| compound | symmetry | functional | work function [eV] |
|---|---|---|---|
| NaTl (10-12) | P63/mmc, no. 194 | r2SCAN+rVV10 | 2.9 |
| WPt (100) | P4/mmm, no. 123 | r2SCAN meta-GGA | 4.8 |